{"formula": "bare amorphous Al2O3", "case": "Cl atom (bonded to Al of the surface) of reacted BCl3 (split into BCl2 (on Al and O) and Cl (on Al)), coverage 0.90 per nm²", "xc": "PBEsol ΔSCF on r2SCAN+rVV10 geometries", "remark": "its lab check passed, but had no case like this; one small patch, and a learned potential made the glass; other products may be lower", "Cl 2p3/2 core ionization energy (relative to the vacuum level of the surface with no adsorbate, calibrated using one experimental peak) [eV]": 204.33}
{"formula": "HfO2", "sg": "Pca21", "case": "As on O's site, on the 4a site with 3 Hf + 1 O neighbours at a mean 2.21 Å", "xc": "r2SCAN with HSE06 band edges", "remark": "this method missed its lab check", "highest stable charge q [e]": 7}
{"formula": "AlRu", "sg": "Pm-3m", "case": "random substitution of aluminum by silicon, 24% of Al sites, equivalent to 11.8 per 100 total lattice sites", "xc": "PBEsol", "mass density [g/cc]": 8.23, "ΔV/V_0 vs. the defect-free crystal with equal site count (uncertainty ≥ 0.5 percentage points) [%]": -1.9}
{"formula": "gaseous TaMeCl3", "case": "name: trichloro(methyl)tantalum", "xc": "binary-encounter-Bethe (BEB) theory on G0W0 levels//ωB97X-D3(BJ)", "remark": "not checked against measurements", "total electron impact ionisation cross-section at 8 eV [Å²]": 0.0929, "total electron impact ionisation cross-section at 10 eV [Å²]": 0.339, "total electron impact ionisation cross-section at 12 eV [Å²]": 0.654, "total electron impact ionisation cross-section at 15 eV [Å²]": 2.93, "total electron impact ionisation cross-section at 20 eV [Å²]": 7.59, "total electron impact ionisation cross-section at 30 eV [Å²]": 13.5}
{"formula": "the reaction SiH4* + Cl* → SiH3* + HCl* on Si/Ti-terminated C54-TiSi2(131) (axes a < b < c)", "xc": "harmonic transition-state theory on rev-vdW-DF2", "remark": "this method missed its lab check on barriers; the path's real top is probably higher; probably too high; only an estimate, as no saddle converged; a reactant or product has no intact minimum", "log10 of the forward rate coefficient in s⁻¹ per surface site at 200 °C, for unit coverages of the reactants": -5.4, "log10 of the forward rate coefficient in s⁻¹ per surface site at 300 °C, for unit coverages of the reactants": -1.9, "log10 of the forward rate coefficient in s⁻¹ per surface site at 400 °C, for unit coverages of the reactants": 0.6}
{"formula": "V_O near the HfO2/Si(001) interface", "case": "1.1 Å into the amorphous HfO2 from interface 1, the upper (001) face of Si against HfO2, total charge +2, reaction: H in the O vacancy + H on a nearby anion → the vacancy + H2", "xc": "r2SCAN", "remark": "one path at one site in one model; the H2 is bound to the site; the end is hardly a minimum; only H's modes are counted, with one too many at the saddle; not checked against measurements", "zero-point vibrational energy (ZPVE) correction to the forward barrier height, with H [eV]": -0.106, "forward-barrier shift from zero-point motion with deuterium [eV]": -0.075, "zero-point energy correction to the reverse barrier for hydrogen [eV]": -0.003, "zero-point vibrational energy correction to the reverse activation barrier, deuterium isotope [eV]": -0.002, "reaction-energy shift from zero-point motion for ¹H [eV]": -0.103, "zero-point energy correction to the reaction energy, with deuterium [eV]": -0.073}
{"formula": "C", "sg": "Fd-3m", "case": "Ge on C's site next to interstitial H, net spin 0 μB at charge +1 and 1 μB at charge 0", "xc": "r2SCAN", "remark": "it has rearranged away from the named sites; the pair isn't bound at some charges", "ΔQ (+1/0) [amu^½ Å]": 0.62, "maximum ionic displacement between the +1 and 0 charge states [angstrom]": 0.29}
{"formula": "Ga-Zn-O in the amorphous phase (Ga:Zn at. ratio 1:2)", "case": "O atom (neighbours Ga at 1.86 Å (which has 4 O), Ga at 1.88 Å (4 O), Zn at 2.02 Å (4 O); 3.78 Å from the defect) at an O vacancy (charge 0; the missing O was bonded to 1 Ga and 2 Zn; nearest metals Zn at 1.4 Å, Ga at 1.5 Å, Zn at 2.2 Å, Ga at 3.2 Å and Ga at 3.5 Å), convolved with a 1 eV broadening function, energies calibrated on the observed peak of ZnO", "xc": "r2SCAN with a full core hole", "remark": "such values missed their lab check; a learned potential made the glass", "E_onset (O K-edge, σ = 0.25 Mb) [eV]": 532.71, "intensity-weighted mean energy of the O K-edge absorption (528–548 eV) [eV]": 538.66, "O K-edge XANES peak energy (peak 1 of 2) [eV]": 534.3, "position of the 2nd of 2 oxygen K-edge absorption peaks [eV]": 545.8}